Computed values

When C₁₆H₂₄N₆O₁₀ (P-1, No. 2) is calculated with r²SCAN+rVV10, the electron band mass is 14.00 mₑ. We ran r²SCAN on MoNb₅Sn₂ (P-4m2, No. 115) and found that its N(EF) with SOC is 1.08 per eV per atom.